ordered PtSi0.25Ge0.75 (Pm, #6), (100) plane strained biaxially by +2%
functional: DFT (LDA)
average DOS within approximately ±0.2 eV of the Fermi level: 0.305 states/eV per atom